Simulation summary

1. 2,2,6,6-tetramethyl-3,5-heptanedione (enol) adsorbed on amorphous SiO2 with 4.1 F per nm², coverage 0.69 per nm², intact: r²SCAN+rVV10 (remark: not checked against measurements; one small patch, and a learned potential made the glass; the surface is metastable, as it has a lower form) adsorption energy, defined as E(adsorbate/surface) − E(surface) − E(free adsorbate) -0.79 eV
2. 3C-silicon carbide, Cl replacing C, charge +3, no free-carrier scattering, 1e20 defects/cm³: r²SCAN + T-matrix and Boltzmann transport (remark: this method missed its lab check on dopants that give free carriers) mean phonon-defect scattering rate at 2 THz (mass perturbation only) 0.048 ns⁻¹, mean phonon-defect scattering rate at 3 THz (mass perturbation only) 0.27 ns⁻¹, mean phonon-defect scattering rate at 4 THz (mass perturbation only) 1.0 ns⁻¹, mean phonon-defect scattering rate at 6 THz (mass perturbation only) 8.7 ns⁻¹, mean phonon-defect scattering rate at 8 THz (mass perturbation only) 44 ns⁻¹, mean phonon-defect scattering rate at 12 THz (mass perturbation only) 22 ns⁻¹
3. amorphous phase of InGaZnO$_4$ (270 K/ps quench), O atom (bonded to 1 In, 1 Ga and 2 Zn at 1.86 to 2.29 Å), defect-free, quenched sample 6: r²SCAN with semicore states (remark: such values missed their lab check; a learned potential made the glass) ¹⁷O quadrupole coupling constant (C_Q) -3.22 MHz
4. monoclinic hafnium dioxide, W replacing Hf, in its lowest form at each charge: HSE06 (remark: the supercell may bias an open shell's anisotropy; not checked against measurements) change in defect formation energy at -1.5% volumetric strain under hydrostatic deformation, charge state +1, Fermi level at the VBM -92 meV, change in defect formation energy at +1.5% volumetric strain under hydrostatic deformation, charge state +1, Fermi level at the VBM 81 meV, ΔE$_{form}$ (-2% biaxial strain, (001) plane, q = +1, E$_F$ at VBM) -292 meV, ΔE$_{form}$ (+2% biaxial strain, (001) plane, q = +1, E$_F$ at VBM) 198 meV, strain-induced shift in formation energy for charge state q = +1 with E$_F$ at the valence band maximum, uniaxial stress along [100], ε = -1% -64 meV, strain-induced shift in formation energy for charge state q = +1 with E$_F$ at the valence band maximum, uniaxial stress along [100], ε = +1% 64 meV
5. diamond cubic Si (Fd-3m), interstitial C next to interstitial H, net spin 1 μB at charge 0 and 0 μB at charge -1: DD-r²SCAN (remark: such values missed their lab check) lattice relaxation energy in charge state 0, starting from the relaxed structure of charge state -1 0.23 eV, Huang–Rhys S of the final charge state 0 after a vertical transition at the geometry of charge state -1 12, effective vibrational quantum ħΩ at charge 0 along the generalized coordinate Q between charge states 0 and -1 19 meV, lattice relaxation energy in charge state -1, starting from the relaxed structure of charge state 0 0.15 eV, Huang–Rhys S of the final charge state -1 after a vertical transition at the geometry of charge state 0 8.7, effective vibrational quantum ħΩ at charge -1 along the generalized coordinate Q between charge states 0 and -1 18 meV
6. hydroxylated monoclinic ZrO2(-111), with 4.5 bridging OH per nm², reaction O-Zr(NMe2)3* + O3 → O-Zr(NMe2)2(NMeCH2-OOOH)* (oxidant's insertion; following O-H* + Zr(NMe2)4 → O-Zr(NMe2)3* + HNMe2; the grafted Zr is bonded to two O of the surface), 1.33 nm² cell: ωB97M-V//r²SCAN+rVV10 (remark: not checked against measurements; a higher saddle may lie on the way; a lower path may exist; one determinant describes ozone poorly) transition-state energy relative to the separated reactants 0.12 eV, activation energy for the back reaction 2.59 eV
7. product adduct in the gas-phase ligand-exchange reaction of MoOCl$_3$ with AlI$_3$ to give MoOCl$_2$I and AlClI$_2$, doublet: ωB97X-D3(BJ) Al-Cl internuclear distance for the bond formed in going from reactants to products 2.08 Å, bond order (Mayer) of the Al–Cl bond formed on going from reactants to products 1.24
8. gallium(III) phosphide, F replacing P, charge +2, F relaxed off the site, no free-carrier scattering, 1e20 defects/cm³: r²SCAN + T-matrix and Boltzmann transport (remark: this method missed its lab check on dopants that give free carriers) lattice thermal conductivity κ$_L$ at 300 K in the mass-only approximation for defect scattering 101 W m-1 K-1
9. vasilite (Pd$_{16}$S$_7$), r2SCAN structure: r2SCAN mean Fermi velocity v$_F$ 1.92 ×10⁵ m/s
10. isolated neutral He–Ne atom pair, lowest electronic state found, classical scattering by the repulsive part of the potential, by centre-of-mass energy: scalar-relativistic LDA (remark: the same calculation in r2SCAN missed its lab check on noble gases' repulsion below 80 eV) momentum-transfer cross section at 100 eV 0.785 Å², momentum-transfer cross section at 300 eV 0.310 Å², momentum-transfer cross section at 1000 eV 0.101 Å², momentum-transfer cross section at 3000 eV 0.0278 Å²
11. (2×1)-reconstructed Si$_{0.5}$Ge$_{0.5}$(100) with each dimer atom capped by one H, reaction Ge-H* + Ge2H6 → Ge-GeH3* + GeH4, 1.22 nm² cell: r²SCAN+rVV10 (remark: this method missed its lab check on barriers; one random arrangement of the alloy) activation barrier from the adsorbed state 2.28 eV, transition-state energy relative to the separated reactants 1.92 eV
12. electron-induced loss of a singly charged bromine cation from gas-phase TiOBr$_2$ leaving neutral TiOBr and 2 free electrons: B2GP-PLYP-D3(BJ)//ωB97X-D3(BJ) (remark: not checked against measurements) thermochemical reaction threshold ΔE(0 K) 15.75 eV
13. bare Ta(110) surface, ordered monolayer of the thiol C10H5F17S (R-SH → RS* + ½ H2, R = 1H,1H,2H,2H-perfluorodecyl), 3.72 molecules per nm², 2 per cell: BEEF-vdW on rev-vdW-DF2 geometries (remark: this kind of calculation missed its lab check; such changes were mostly too negative) Φ$_{coated}$ − Φ$_{uncoated}$ -0.09 eV
14. CH$_3$CH$_2$CHC* → CH$_2$CH$_2$CHC* + H* on Ru(0001): harmonic transition-state theory on r²SCAN+rVV10//rev-vdW-DF2 (remark: the same calculation in rev-vdW-DF2 missed its lab check on barriers) log10 of the forward rate coefficient in s⁻¹ at 200 °C 6.8, log10 of the forward rate coefficient in s⁻¹ at 300 °C 7.8, log10 of the forward rate coefficient in s⁻¹ at 400 °C 8.5, log10 of the reverse rate constant in s⁻¹ at 300 °C, per site at unit coverages 5.7
15. reaction Rh(acac)3(g) + 6 chd(g) → Rh(s) + 11/2 C6H6(g) + 6 CH3C(CH2)OH(g), acac: acetylacetonate, chd: 1,3-cyclohexadiene: r²SCAN+rVV10//rev-vdW-DF2 (remark: this method missed its lab check, putting depositions too far uphill) electronic energy of reaction -0.70 eV, reaction Gibbs energy at 200 °C with all gaseous species at partial pressures of 1 bar -4.43 eV, reaction Gibbs energy at 300 °C with all gaseous species at partial pressures of 1 bar -5.15 eV, reaction Gibbs energy at 400 °C with all gaseous species at partial pressures of 1 bar -5.88 eV
16. Al substituting for Ni at the (110) twin boundary in MnP-type NiSi, substituting for Ni 2.7 Å from the boundary plane, one solute atom per 0.68 nm²: r2SCAN (remark: not checked against measurements) energy change on moving the solute from a substitutional site in bulk NiSi to the segregation site -0.21 eV
17. CH2NC adsorbed on Mo(111): RPBE//rev-vdW-DF2 (remark: the same calculation in rev-vdW-DF2 missed its lab check) formation energy relative to CH$_4$(g), NH$_3$(g) and H$_2$(g) 3.08 eV
18. monoclinic (P21/c) ZrO2 with Sc on 3.12% of the cation sites and F on 1.56% of the anion sites, stress-free, one quasi-random Zr31ScO63F cell: PBEsol (remark: not checked against measurements) energy referenced to the polar Pca21 structure -51.4 meV per formula unit
19. tetragonal diplatinum silicide (I4/mmm), Pt vacancy: RPBE + dilute-defect thermodynamics (remark: the same calculation in r2SCAN missed its lab check on diffusion in compounds) apparent defect formation energy at 300 °C, stoichiometric composition 1.05 eV, apparent activation energy of defect formation at 300 °C for a 0.2 at.% Pt excess 1.57 eV, apparent activation energy of defect formation at 300 °C for a 0.2 at.% Si excess 0.16 eV
20. alpha-Al2O3 (R-3c), Ga on Al's site, charge +1, spin 1/2, about C1 symmetry, nucleus: Al with 6 O at 1.82 to 2.00 Å, 1.85 Å from the atom with the most spin: HSE06 ²⁷Al C$_Q$ -2.89 MHz, quadrupole asymmetry parameter 0.76, spin-up minus spin-down electron count in the atom's Voronoi cell -0.009 electrons, s-projected spin magnetization within the atom's PAW sphere -0.003 electrons, integrated p spin density inside the atomic PAW sphere -0.005 electrons, d-projected spin magnetization within the atom's PAW sphere -0.002 electrons
21. a-C:H with a hydrogen content of 36 at.% (simulation cell C$_{96}$H$_{54}$), one Ar atom, at one cell's lowest site, centred 2.8 Å from the nearest atom of the undisturbed glass, closest contact Ar to H 2.80 Å: r²SCAN on r²SCAN+rVV10 geometries (remark: not checked against measurements; the glass is a bond-switching model) incorporation energy relative to the isolated gas species (negative if bound) -0.05 eV
22. an O vacancy with added F near the interface of amorphous SiO2 on amorphous InGaZnO4 (model 2), 0.5 Å into the amorphous InGaZnO4 from interface 2: HISS (remark: one site in one model; the defect moves or rebonds away from this site; a lower structure may be missing; not checked against measurements) ΔE$_{pass}$ relative to F$_2$ molecules, E$_F$ at mid-gap of a-InGaZnO$_4$ (negative = exothermic) -3.01 eV, defect passivation energy using HF precursor, 1/2 H$_2$ released, mid-gap Fermi level of amorphous InGaZnO$_4$ (negative = energy released) 0.03 eV
23. isolated neutral Pd–Au atom pair, lowest electronic state found: scalar-relativistic r²SCAN highest occupied orbital eigenvalue ε$_H$ at 0.9 Å -5.92 eV, highest occupied orbital eigenvalue ε$_H$ at 1 Å -5.80 eV, highest occupied orbital eigenvalue ε$_H$ at 1.1 Å -5.17 eV, highest occupied orbital eigenvalue ε$_H$ at 1.2 Å -5.39 eV, highest occupied orbital eigenvalue ε$_H$ at 1.3 Å -4.29 eV, highest occupied orbital eigenvalue ε$_H$ at 1.4 Å -4.19 eV
24. one Hf atom on free-standing graphene with a six-atom hole (one ring): RPBE on r²SCAN+rVV10 geometries (remark: the same calculation in r2SCAN+rVV10 missed its lab check) E$_b$ at the lowest-energy site, relative to the free atom (positive = bound) 10.40 eV, lowest-energy-site energy with respect to an adatom on the pristine monolayer -9.51 eV